{"formula": "monoclinic MoO₃", "sg": "P2₁/c", "xc": "HSE06 hybrid DFT", "computed VBM–CBM gap [eV]": 3.3, "observed": "MoO3 (Pnma): optical gap 3.05 eV"}
{"formula": "hexagonal InN", "case": "(202̄1) facet", "xc": "r²SCAN+rVV10", "surface energy γ [J m⁻²]": 1.9}